Simulation summary

Q: What does HSE06 on r2SCAN+rVV10 geometries give for O-doped wurtzite AlN with O on 6.25% of anion sites and charge-compensating vacancies on 2.08% of cation sites (epitaxial (0001) film, in-plane biaxial strain of 0%, Al47N45O3 supercell) (remark: this method missed its lab check)?
A: The calculated energy band gap (counting any defect levels) is 4.64 eV.

Task: estimate the DFT (PBEsol) result for antipolar orthorhombic (Pbca) ZrO2 with Ca on 3.12% of the cation sites and Ta on 6.25% of the cation sites (stress-free, one quasi-random Zr29Ta2CaO64 cell) (remark: not checked against measurements).
Answer: calculated energy band gap (counting any defect levels) 3.57 eV

Task: estimate the HSE06 on r2SCAN+rVV10 geometries result for monolayer H-MoTe2 on a polar monolayer of CuInP2S6 (√3×√3 on 1×1 cells, rotated by 30°, the polar layer strained to fit, the polar layer's dipole away from H-MoTe2, which lies on its side without the Cu) (remark: not checked against measurements).
Answer: calculated energy band gap 0.96 eV

Q: What does DD-PBE0 on r2SCAN+rVV10 geometries give for a superlattice of alternating (001) layers of perovskite SrTiO3 and BaTiO3 (2 and 2 cation planes in turn, stress-free, space group Cm) (remark: not checked against measurements)?
A: The calculated energy band gap is 3.52 eV.

Task: estimate the HSE06 on r2SCAN+rVV10 geometries result for an NbOI2-type monolayer of NbOCl2 (at -4% biaxial strain, relaxed from a polar start) (remark: not checked against measurements; it has no polar well).
Answer: calculated energy band gap 1.83 eV

Task: estimate the HSE06 on r2SCAN+rVV10 geometries result for polar orthorhombic (Pca21) ZrO2 with Y on 6.25% of the cation sites and compensating vacancies on 1.56% of the O sites ((001) film at +2% biaxial strain, one quasi-random Zr30Y2O63 cell, uniform polarization reversal with the polar and spacer layers swapping roles) (remark: the band's highest image may be no saddle).
Answer: calculated energy band gap (at the transition state) 4.94 eV

Task: estimate the HSE06 on r2SCAN+rVV10 geometries result for tetragonal (P42/nmc) ZrO2 with Ti on 3.12% of the cation sites (stress-free, one quasi-random Zr31TiO64 cell) (remark: not checked against measurements).
Answer: calculated energy band gap (counting any defect levels) 5.21 eV

Q: What does HSE06 on r2SCAN+rVV10 geometries give for wurtzite-structure GaN with 41.7% of its cation sites occupied by Sc ((0001) film, -3% biaxial strain, one Ga28Sc20N48 SQS, lowest-barrier unconstrained switching path found, 48 f.u.)?
A: The calculated energy band gap (at the transition state) is 3.64 eV.

Task: estimate the HSE06 on r2SCAN+rVV10 geometries result for wurtzite AlN with B on 12.5% of the cation sites and Y on 12.5% of the cation sites (stress-free, one quasi-random Al36B6Y6N48 cell, uniform polarization reversal through the layered hexagonal structure).
Answer: calculated energy band gap (at the transition state) 3.57 eV

Task: estimate the DFT-LDA result for polar orthorhombic (Pca21) HfO2 with La on 6.25% of the cation sites and compensating vacancies on 1.56% of the O sites ((001) film, +3% biaxial strain, one Hf30La2O63 SQS) (remark: not checked against measurements).
Answer: calculated energy band gap (counting any defect levels) 3.41 eV

Q: What does DFT-LDA give for polar o-HfO2 co-doped with cation-site V (12.5%) and anion-site N (6.25%) (zero stress, one Hf28V4O60N4 special quasirandom structure (SQS)) (remark: not checked against measurements)?
A: The calculated energy band gap (counting any defect levels) is 1.97 eV.

Task: estimate the HSE06 on r2SCAN+rVV10 geometries result for the 180° polarization domain wall on the (010) plane of orthorhombic ZrO2 (space group No. 29, Pca2_1) (with the tetragonal pattern reversed and the polar layers shifted by half a cell, at +2% biaxial strain across the polar axis) (remark: not checked against measurements).
Answer: calculated energy band gap (of a single domain, on the supercell's k-mesh) 5.52 eV, calculated energy band gap (with the walls, on the supercell's k-mesh) 5.29 eV, VBM shift relative to a single domain 0.06 eV and conduction band minimum relative to that of a single domain -0.18 eV

Task: estimate the r2SCAN meta-GGA result for planar-constrained hexagonal h-Al0.67Sc0.33N with 8.33% of the cations replaced by Ga (ε_xx = ε_yy = +3% referred to the wurtzite phase's (0001) plane, one SQS realization, Al28Sc16Ga4N48) (remark: the same calculation in HSE06 missed its lab check).
Answer: calculated energy band gap (counting any defect levels) 1.92 eV

Task: estimate the DD-PBE0 on r2SCAN+rVV10 geometries result for perovskite-type SrTiO3 in which carbon replaces 1 of the titanium atoms in 8 formula units (unstressed P1 phase) (remark: not checked against measurements).
Answer: calculated energy band gap 3.80 eV

Q: What does DFT-LDA give for rock salt Al0.75Sc0.25N with compensating vacancies on 4.17% of the cation sites and compensating vacancies on 4.17% of the N sites (zero stress, one Al34Sc12N46 special quasirandom structure (SQS)) (remark: the same calculation in HSE06 missed its lab check)?
A: The calculated energy band gap (counting any defect levels) is 1.58 eV.

Task: estimate the DFT-LDA result for perovskite SrTiO3 with 3 Ba for Sr in 4 formula units (lowest arrangement found, (111) film at 0% biaxial strain, space group Pm) (remark: not checked against measurements; for one orientation of the dopants).
Answer: calculated energy band gap 2.02 eV